The (10-10) surface of Sc2SbTe (P63/mmc) was studied in r²SCAN, where its surface energy equals 0.70 J/m².

Within r2SCAN+rVV10, a NaCl-type protactinium monocarbide(1 0 0) slab is found to have a surface energy of 1.67 J/m².

The (20-1) surface of Cu2In2SeS3 (C2) was studied in r²SCAN, where its surface energy equals 0.51 J/m².

Within r²SCAN, a SrGa(BO3)F2(10-10) slab (P-62c, #190) is found to have a surface energy of 0.90 J/m².

Within r2SCAN+rVV10, a LaPdIn5(0 0 1) slab (P4/mmm, #123) is found to have a surface energy of 0.97 J/m².

Within r2SCAN+rVV10, a melilite-type Sr2ZnGe2O7(1 1 0) slab is found to have a surface energy of 1.24 J/m².

a Li4TaNb3O12(10-14) slab (R3, #146) was studied in r²SCAN, where its surface energy equals 0.93 J/m².

a BaZn(0 0 1) slab (Pnma, #62) was studied in r²SCAN, where its surface energy equals 0.49 J/m².

a BaVTeO6(10-10) slab (P-31c, #163) was studied in r²SCAN, where its surface energy equals 0.44 J/m².

a Sr4Cu2O7(1 0 -4) slab (P21/c, #14) was studied in r2SCAN+U, where its surface energy equals 0.90 J/m².

The (131) surface of RbCdScTe3 (Cmcm) was studied in r2SCAN+rVV10, where its surface energy equals 0.43 J/m².

Within r²SCAN, a Mn4RuAl5(1 0 0) slab (P4/m, #83) is found to have a surface energy of 1.98 J/m².

Within r2SCAN+rVV10, a ZnAl2Si(2 2 1) slab (P4/mmm, #123) is found to have a surface energy of 0.90 J/m².

a TaMo2Be2(1 0 1) slab (P4/mbm, #127) was studied in r²SCAN, where its surface energy equals 3.57 J/m².

Within r²SCAN, a L10 CoPt(2 0 1) slab (P4/mmm, #123) is found to have a surface energy of 2.04 J/m².

The (001) surface of TaNb3V4O20 (Pm) was studied in r²SCAN, where its surface energy equals 0.65 J/m².

Within r2SCAN+rVV10, a LiBi4Nb3O14(2 2 1) slab (C2/c, #15) is found to have a surface energy of 0.94 J/m².

an Ag2HgGeSeS3(1 2 0) slab (Pmn21, #31) was studied in r²SCAN, where its surface energy equals 0.19 J/m².

Within r²SCAN, a Sr2CuSi3(0 1 0) slab (Fmmm, #69) is found to have a surface energy of 1.19 J/m².

Within r²SCAN, a TiTc(2 1 0) slab (Pm-3m, #221) is found to have a surface energy of 2.82 J/m².

a Ca4HgSe5(11-20) slab (R3m, #160) was studied in r²SCAN, where its surface energy equals 0.43 J/m².

The (100) surface of HfSn2O4 (P42/mbc) was studied in r2SCAN+rVV10, where its surface energy equals 0.49 J/m².

The (10-10) surface of CrI3 (P63/mcm) was studied in r2SCAN+U+rVV10, where its surface energy equals 0.12 J/m².

The (203) surface of In5SnSb3Te (P1) was studied in r2SCAN+rVV10, where its surface energy equals 0.53 J/m².

a TaNb4Ge3(1 1 2) slab (I4/mcm, #140) was studied in r²SCAN, where its surface energy equals 2.10 J/m².

Within r²SCAN, a Zn8TeSe7(1 0 0) slab (F-43m, #216) is found to have a surface energy of 0.55 J/m².

Within r²SCAN, a LiSb3O8(0 0 1) slab (P21/c, #14) is found to have a surface energy of 1.09 J/m².

Within r2SCAN+rVV10, a Cu2InGaTe4(1 1 0) slab (I-4, #82) is found to have a surface energy of 0.48 J/m².

Within r²SCAN, an Al5P3Se3(3 3 -1) slab (Cm, #8) is found to have a surface energy of 0.78 J/m².

a Sc4SiN3(10-12) slab (P63/mmc, #194) was studied in r²SCAN, where its surface energy equals 1.86 J/m².

Within r²SCAN, the (01-18) surface of YSc3Ni4 (R-3m) (no spin) is found to have a surface energy of 1.32 J/m².

Within r2SCAN+rVV10, a ThRh2In2(0 1 1) slab (Cmc21, #36) is found to have a surface energy of 1.45 J/m².